Calculated properties

r2SCAN with a full core hole run on gallium zinc oxide (amorphous, 2 Ga per 1 Zn), O atom (neighbours Ga at 1.82 Å (which has 4 O), Ga at 1.84 Å (4 O), Zn at 2.05 Å (4 O)), defect-free, quenched sample 4, 1 eV broadening, energy scale calibrated to ZnO's measured peak (remark: not checked against measurements; a learned potential made the glass) finished: O K-edge absorption intensity at the top of peak 1 of 3 (as a cross section) = 1.07 Mb, O K-edge absorption cross section at the 2nd of 3 peaks = 0.95 Mb, O K-edge absorption cross section at the 3rd of 3 peaks = 0.37 Mb
HSE06 on r2SCAN geometries run on GaN in P63mc, recoiling Ga atom, wurtzite structure, bonded to 4 N, 192-atom cell at 0 K, kicked about 3° off [11-20], 33° from pointing at a bonded neighbour, on a line that passes 0.2 Å from the Ga atom 3.2 Å ahead, one trajectory after a recoil of 74 eV (remark: not checked against measurements) finished: E_stored (relaxed defect configuration) = 7.98 eV
HSE06 run on substitutional N on an O site with added H near the amorphous HfO2/amorphous InGaZn4O7 interface, 2.7 Å into the amorphous InGaZn4O7 from interface 1 (remark: one site in one model; one charge is only metastable; the passivant doesn't stay bonded at the defect; includes a wider rearrangement of the stack; an unsure charge correction; its depth differs with its charge; this method missed its lab check) finished: +4/+3 trap level above the valence band edge of amorphous InGaZn4O7 = 4.18 eV
r²SCAN run on W atom inserted into amorphous LaAlO3, charge 0, mean over cells (remark: a learned potential made the glass) finished: q_Bader(W) at the migration saddle = 0.54 e, total magnetization at the diffusion saddle point = 0.0 μ_B, W nearest-neighbor distance at the top of the migration barrier = 1.86 Å, E_strain(TS) of the amorphous host, migration = 5.12 eV
RPBE run on adsorbed Bi monomer on the clean (001) surface of beta-Mo2N (remark: the same calculation in r2SCAN+rVV10 missed its lab check on barriers) finished: Ed (hopping, easiest direction) = 1.396 eV
DD-r2SCAN run on anatase (O2Ti), Sc_Ti center, net spin 1 μB at charge 0 and 0 μB at charge -1 (remark: the same atoms are lower as another defect; the host also self-traps holes; from an extrapolated curve; such barriers missed their lab check, and real ones can be far lower) finished: ΔEb for hole capture, q = -1 (classical, from potential energy curves along the configuration coordinate) = 0.02 eV, Eb (Marcus), hole capture, q = -1 = 0.03 eV
PBEsol on HSE06 geometries run on 4H-SiC in P63mc, Al on Si's site next to Al on Si's site, 4H polytype, charge 0, spin 1, on the quasi-cubic site of Si and the quasi-cubic site of Si, about Cs symmetry, nucleus: Si with 4 C at 1.86 to 1.89 Å, 3.57 Å from the atom with the most spin, mean of 2 alike (remark: the ground state is unsure; probably depends on the cell's size; the isotropic part lacks core polarization) finished: isotropic ²⁹Si hyperfine parameter A_iso = 4.63 MHz, ²⁹Si anisotropic HFCC A_aniso (A∥ = A_iso + 2A_aniso) = -0.27 MHz
PBEsol run on a-InGaZnO4 terminated by OH at an areal density of 6.9 nm⁻², band of the Ga-O stretch of OH bonded to Ga (mixed with the Sn-O stretch of O bonded to Ga, In and Sn; Ga-O stretch of O bonded to Ga, In and Sn; 2 modes per cell) at the reacting site after the step O-SnMe3* + H2O → O-SnMe2(OH)* + CH4 (earlier: SnMe4 binds at O-H and loses Me as CH4), 1.2 nm² cell (remark: one small patch, and a learned potential made the glass; another conformer than in r2SCAN+rVV10; the product may have lower forms) finished: mean bond length ⟨r⟩ of the stretching bonds = 1.812 Å
r2SCAN on r2SCAN+rVV10 geometries run on HfO2 (amorphous, 6.7 surface OH per nm²), Al atom (in C4H10AlO; bonded to O and C, and to 2 O of the surface) of the adsorbed product of the step O-H* + AlMe2(OiPr) → O-AlMe(OiPr)* + CH4, coverage 0.84 per nm² (remark: one small patch, and a learned potential made the glass; the product may have lower forms) finished: ground-state Bader charge of Al = 2.41 e, Q_Bader of Al (final state, incl. core-hole charge) = 2.74 e, screening electrons gained by the adsorbate with the core hole (Bader count, which overstates charge transfer) = 0.30
HSE06 on r2SCAN geometries run on AlAs (F-43m) with C on 3.12% of the Al sites (6.8×10²⁰ cm⁻³), periodic array of neutral dopants, at the undoped r2SCAN lattice, no spin-orbit coupling (remark: not checked against measurements) finished: ΔE_VBM (doped minus undoped, host cores aligned) = 0.022 eV, retained spectral weight at the valence band maximum (VBM) = 98 %, carbon character of the valence band edge = 0.6 %, energy of the minority-spin valence band edge relative to the majority-spin edge = 0.014 eV, energy shift of the bottom of the conduction band on doping, with the cores of the host atoms lined up = -0.007 eV, retained spectral weight at the conduction band minimum (CBM) = 94 %
RPBE on r2SCAN geometries run on Mg atom inserted into amorphous Ru80P20, relaxed from the largest voids, mean over sites (remark: the same calculation in r2SCAN missed its lab check; a learned potential made the glass; other atoms move most in some hops; some hops end in hardly any well; single hops understate the barrier to diffusion) finished: Em of the easiest single hop = 1.22 eV
r2SCAN+rVV10 with HSE06 band edges run on rhombohedral Bi2Se3 in R-3m, no. 166, Cu_Bi center, in the growth that favours it most, with chemical potentials relative to the elements of -0.31 eV for Cu and -0.99 eV for Bi (remark: not checked against measurements) finished: charge-state -2 formation energy (EF at the VB maximum) = 1.54 eV, formation energy ΔEf with the Fermi level at the center of the bandgap = 0.73 eV
PBEsol on HSE06 geometries run on monoclinic O2Zr, Y_Zr–Cl_O, charge -1, spin 1/2, on the O site with 3 Zr at a mean 2.09 Å, about C1 symmetry, nucleus: Zr with 6 O at 2.09 to 2.29 Å and 1 Cl at 2.46 Å, with the most spin (remark: hardly checked against measurements for such a metal; the orbital term is left out, and may be large; the isotropic part lacks core polarization) finished: axial hyperfine parameter b of ⁹¹Zr (defined by A∥ = a + 2b) = 8.59 MHz
PBEsol on HSE06 geometries run on zinc-blende BN, vanadium atom occupying a boron lattice site, charge -1, spin 3/2, about C3v symmetry, nucleus: V with 4 N at 1.85 to 1.86 Å, part of the defect and with the most spin (remark: transition-metal guests' couplings missed their lab check; the orbital term is left out, and may be large) finished: vanadium-51 axial hyperfine parameter b (with A∥ = a + 2b) = 11.0 MHz
binary-encounter-Bethe (BEB) theory on Hartree-Fock orbitals with an ωB97M-V threshold run on gaseous YCl3(PMe3), name: trichloro(trimethylphosphine)yttrium (remark: not checked against measurements) finished: total electron-impact ionization cross section Q_ion(100 eV) = 23.8 Å², total electron-impact ionization cross section Q_ion(200 eV) = 18.5 Å², total electron-impact ionization cross section Q_ion(500 eV) = 10.7 Å², total electron-impact ionization cross section Q_ion(1000 eV) = 6.41 Å²
r2SCAN+rVV10 run on IrO2(110)-supported Co_4 cluster (bare support), lowest form found, unreacted with the surface (remark: this method missed its lab check; may include a change of the surface itself; the thin slab distorts) finished: binding energy per atom relative to isolated adatoms (positive = bound) = 0.47 eV
HSE06 on r2SCAN geometries run on In-Ga-Zn oxide (amorphous, 10:1:1 metal atomic ratio), In atom (bonded to 6 O; 3.49 Å from the defect) at an O vacancy holding two H (charge +2; as one H on metal and a hydroxyl; the missing O was bonded to 2 In and 1 Ga; nearest metals Ga at 1.8 Å, In at 2.0 Å, In at 2.3 Å, In at 3.2 Å and In at 3.5 Å) (remark: such values missed their lab check, which had only other elements; a learned potential made the glass; the sign means little, as η is near 1) finished: ¹¹⁵In C_Q = -204 MHz
HSE06-D3(BJ)//r2SCAN+rVV10 run on (2×2) reconstruction of clean GaAs(111)B, reaction PH2C(CH3)3(g) → PHC(CH3)3* + H* (dissociative adsorption) at two atoms of one trimer (bare As and bare As), 1.66 nm² cell (remark: not checked against measurements) finished: E_ads of the unreacted molecule (negative = bound) = -0.62 eV, energy of the product relative to the separated reactants = -0.25 eV
r²SCAN run on Au-Al compound AuAl2 in Fm-3m, no. 225, vacancy-mediated migration of scandium, on Al's site, paired with a vacancy of Al finished: Bader charge on Sc at the saddle point = 1.64 e, magnetic moment of Sc at the transition state = 0 μ_B, defect relaxation volume in the saddle-point configuration = 8.9 Å³, minimum Sc-Au distance at the transition state = 2.67 Å, minimum Sc-Al distance at the transition state = 3.07 Å
rev-vdW-DF2 run on HCl adsorbed on Ru/Si-terminated CsCl-type RuSi(110) precovered with 3.1 Cl per nm², 0.97 nm² cell (remark: an adsorbed state may be short-lived) finished: shortest adsorbate-to-substrate Cl–Ru bond distance = 2.64 Å, Cl–H bond distance in the adsorbate = 1.31 Å
PBEsol on HSE06 geometries run on 2H-AlN, H_i–Ti_Al, charge -2, spin 1, about Cs symmetry, nucleus: Al with 4 N at 1.85 to 1.90 Å, 3.13 Å from the atom with the most spin (remark: the isotropic part lacks core polarization) finished: ²⁷Al Fermi contact coupling A_iso = 12.1 MHz, ²⁷Al dipolar hyperfine coupling b (A∥ = a_iso + 2b) = 0.30 MHz
r2SCAN with a full core hole run on indium gallium oxide (amorphous, 1 In per 1 Ga), O atom (neighbours Ga at 1.91 Å (which has 4 O), Ga at 1.97 Å (5 O), In at 2.11 Å (5 O)), defect-free, quenched sample 7, 1 eV broadening, energy scale calibrated to ZnO's measured peak (remark: not checked against measurements; a learned potential made the glass) finished: O K-edge absorption intensity at the top of peak 1 of 4 (as a cross section) = 1.20 Mb, O K-edge absorption cross section at the 2nd of 4 peaks = 0.73 Mb, O K-edge absorption cross section at the 3rd of 4 peaks = 0.76 Mb, σ_peak (O K-edge, peak 4 of 4) = 0.43 Mb
r2SCAN+rVV10 run on H-covered Ge(111) with one adatom bound to each topmost Ge, etch step (*Ge)Si(OH)3 + HCl(g) → *GeH + SiCl(OH)3(g) (HCl breaking the last Si-Ge back bond), 1.25 nm² cell finished: Si-Cl distance at the transition state (a bond that the reaction forms) = 2.90 Å, Ge-H distance at the transition state (a bond that the reaction forms) = 1.85 Å, chlorine–hydrogen separation in the transition state for the bond that breaks = 1.78 Å, silicon–germanium separation in the transition state for the bond that breaks = 2.68 Å, lower-bound value of the transition structure's imaginary frequency = 643 cm^-1
LDA run on wurtzite GaN with 8.33% Ca and 8.33% Sn on the cation sublattice, stress-free, one quasi-random Ga40Ca4Sn4N48 cell, uniform polarization reversal through the layered hexagonal structure (remark: not checked against measurements) finished: barrier height for polarization switching = 378.8 meV per formula unit, reaction energy of polarization switching, E_final − E_initial, without dopant rearrangement = 6.0 meV per formula unit, ferroelectric polarization Ps along c, half of the total reversal 2P_s = 128.6 μC cm⁻²
HSE06 run on N on Si's site with added H near the interface of Si4O5N2 on Si(001), 7.3 Å into the Si from interface 1 (remark: one site in one model; one charge is only metastable; the passivant doesn't stay bonded at the defect; this method missed its lab check) finished: Et − Ev (+1/0), Si = -0.23 eV
PBEsol run on polar orthorhombic (Pca21) HfO2 with Er on 6.25% of the cation sites and compensating vacancies on 1.56% of the O sites, (111) film at 0% biaxial strain, one quasi-random Hf30Er2O63 cell, uniform polarization reversal with the polar and spacer layers swapping roles (remark: not checked against measurements) finished: barrier height for polarization switching = 61.3 meV per formula unit, reaction energy of polarization switching, E_final − E_initial, without dopant rearrangement = 15.5 meV per formula unit, ferroelectric polarization Ps along c, half of the total reversal 2P_s = 49.5 μC cm⁻²
r²SCAN run on Rh in Fm-3m, no. 225, free-standing 3.95 nm thick (111) film, 18 atomic layers (remark: magnetic here, unlike the bulk, perhaps spuriously) finished: separation of atomic planes 1 and 2 from the top after relaxation = 2.157 Å, separation of atomic planes 2 and 3 from the top after relaxation = 2.180 Å, separation of atomic planes 3 and 4 from the top after relaxation = 2.205 Å
HSE06 ΔSCF on r2SCAN+rVV10 geometries run on OH-terminated α-Al2O3(1-102) with terminal and bridging OH densities of 4.1 and 4.1 nm⁻², respectively, C atom (bonded to 3 H and O) of intact adsorbed MeOH, coverage 0.82 per nm² (remark: not checked against measurements) finished: C 1s binding energy shift relative to C bonded to 3 H and O in gas-phase methanol = -0.54 eV
rev-vdW-DF2 on r2SCAN+rVV10 geometries run on one cadmium atom on free-standing monolayer 1H-MoTe2 with oxygen in place of one tellurium of the upper face (remark: not checked against measurements) finished: permeation barrier through the sheet from the upper side, relative to the adsorption site where the atom lands = 3.33 eV, penetration barrier from below, relative to the landing site = 3.08 eV
ωB97X-D3(BJ) run on the product complex of the gas-phase protolysis Al(N(CH3)2)3 + CH3SH → Al(N(CH3)2)2(CH3S) + HN(CH3)2, singlet finished: length of the Al–N bond that is cleaved in the reaction = 2.04 Å, Mayer bond order of the reaction's scissile Al–N bond = 0.56, length of the H–S bond that is cleaved in the reaction = 3.11 Å, Mayer bond order of the reaction's scissile H–S bond = 0.00, Al-S bond distance (bond that forms during the reaction) = 2.23 Å, MBO of the Al–S bond that forms in the reaction = 1.09
rev-vdW-DF2 run on N2H4* → NH2NH* + H* on Ir(211) precovered with 12.8 F/nm², 1.09 nm² cell finished: N-H bond length in the transition state (breaking bond) = 1.74 Å, imaginary frequency of the transition state (magnitude, rigid slab) = 366 cm^-1, net charge on the adsorbate at the saddle point (Bader partitioning) = 0.22 e, ΔE_ZPE‡ for the forward reaction = -0.24 eV
r²SCAN run on Zr at the Σ5 symmetric tilt grain boundary on the (310) plane with [001] tilt axis in fcc Al, one solute atom per 1.01 nm² (remark: only its sign was checked against measurements; may depend on the cell's size) finished: change in ideal work of separation per segregant atom, Rice-Wang thermodynamic model, segregant remaining at its as-fractured site (negative if embrittling) = 1.28 eV, ΔW_sep per unit area, no solute redistribution after cleavage = 0.20 J/m^2